First-principles data

| formula | case | functional | remark | Gibbs free energy change on adsorption (harmonic) at 200 °C and 10 Pa [eV] | Gibbs free energy change on adsorption (harmonic) at 300 °C and 10 Pa [eV] | Gibbs free energy change on adsorption (harmonic) at 400 °C and 10 Pa [eV] |
|---|---|---|---|---|---|---|
| AlH2[CH3C(NCH3)2] adsorbed on Al/Ru-terminated RuAl(110) | Me-amd: N,N'-dimethylacetamidinate | rev-vdW-DF2 | this method missed its lab check on binding energies | -2.63 | -2.37 | -2.11 |
| CH2CHNH2 on the Al-terminated (10-11) surface of Ni2Al3 | - | optB88-vdW//rev-vdW-DF2 | the same calculation in rev-vdW-DF2 missed its lab check on binding energies | -0.95 | -0.66 | -0.37 |
| CoF2 on the mixed cobalt/silicon-terminated CoSi2 (110) surface | - | r2SCAN+rVV10//rev-vdW-DF2 | the same calculation in rev-vdW-DF2 missed its lab check on binding energies; some starts fell apart, so it may be short-lived | -1.11 | -0.84 | -0.58 |
| adsorbed CH3 on the Al/Cu-terminated (001) facet of the η2 phase of CuAl (lattice parameters a > c > b) | - | optB88-vdW//rev-vdW-DF2 | the same calculation in rev-vdW-DF2 missed its lab check on binding energies | -1.32 | -1.09 | -0.87 |
| AlCpI2 adsorbed on Al/Cu-terminated θ-CuAl2(101) | - | RPBE//rev-vdW-DF2 | the same calculation in rev-vdW-DF2 missed its lab check on binding energies | 0.74 | 1.01 | 1.27 |
| SiH3OCH(CH3)2 on the mixed silicon/titanium-terminated Ti5Si3 (0001) surface | - | r2SCAN+rVV10//rev-vdW-DF2 | the same calculation in rev-vdW-DF2 missed its lab check on binding energies; run without spin, with rev-vdW-DF2's change with spin added; the program warned about an electronic state | -1.72 | -1.42 | -1.12 |
| CH3NCH2 on the Al-terminated (100) surface of NiAl | - | rev-vdW-DF2 | this method missed its lab check on binding energies | -1.33 | -1.05 | -0.77 |
| SiF2 adsorbed on Ir(100) | - | r2SCAN+rVV10//rev-vdW-DF2 | the same calculation in rev-vdW-DF2 missed its lab check on binding energies | -2.70 | -2.44 | -2.19 |